First-principles data

[r²SCAN on r²SCAN+rVV10 geometries] adsorbate-free Mo(110), surface Mo atom (bonded to 10 Mo, and to N of the adsorbate; 0.1 Å above the adsorbate-free surface's top heavy atom) beside intact adsorbed pyridine, coverage 0.89 per nm²: ground-state q_Bader(Mo) = 0.37 e, QTAIM charge of Mo in the presence of the core hole, including the hole's charge = -0.08 e